CdHg2S3 (cadmium mercury sulfide) (Imm2), (0 1 0) face, 12.4 Å thick film / DFT-r2SCAN / calculated energy gap: 1.0 eV
SrCF (C2/m), (0 1 0) face, 8.1 Å thick film / HSEsol / calculated energy gap: 4.6 eV